First-principles data

formula, symmetry, case, theory, remark, surface energy per unit area [J m⁻²]
HfTl, Cmcm, (001) surface, PBEsol, -, 1.00
triclinic AgBa24N8F23, #1, (11-1) facet, r2SCAN, may be polar, 0.27
monoclinic Sn2HfMg2Se8, #12, (11-1) facet, r²SCAN+rVV10, -, 0.46
LiLa2CuO2Se2, P4/nmm, (102) surface, r2SCAN, -, 0.79